We ran r2SCAN+rVV10 on one adsorbed bismuth atom at a step with a triangular microfacet (B type) on the (111) surface of palladium (remark: the slab's magnetism may be an artefact) and found that its energy at the lower step edge relative to the terrace is -0.868 eV.